DFT results

| crystal | theory | result |
|---|---|---|
| Heusler Pd2MnSn | r2SCAN meta-GGA | average linear TEC at T = 1000 K 16.5 10⁻⁶/K |
| chalcopyrite zinc silicon arsenide | r2SCAN meta-GGA | average linear TEC at T = 100 K 2.7 10⁻⁶/K; average linear TEC at T = 200 K 5.5 10⁻⁶/K; average linear TEC at T = 300 K 6.5 10⁻⁶/K; average linear TEC at T = 400 K 7.0 10⁻⁶/K; average linear TEC at T = 500 K 7.2 10⁻⁶/K; average linear TEC at T = 700 K 7.4 10⁻⁶/K |